Computed values

crystal  space group  method  cell volume per atom [Å3/atom]
WRu6Al5  Cmmm  r2SCAN meta-GGA  14